[HSE06 ΔSCF on r2SCAN+rVV10 geometries] bare amorphous InGaZnO4, surface O atom (bonded to 2 Ga, and to B of the adsorbate; 0.3 Å below the adsorbate-free surface's top heavy atom) beside intact adsorbed BF3, coverage 0.86 per nm² (remark: its lab check passed, but had no case like this; one small patch, and a learned potential made the glass): O 1s core-level binding energy (CLBE, from the surface's pre-adsorption vacuum level, aligned to one measured peak) = 537.92 eV, ΔEB(O 1s) relative to the substrate line = 1.88 eV
[r2SCAN-D4//ωB97X-D3(BJ)] gas-phase dissociative ionization e⁻ + Ru(CO)3(NMe3) → Ru(CO)2(NMe3) + CO⁺ + 2 e⁻ (remark: not checked against measurements): 0 K thermochemical limit for the reaction = 15.76 eV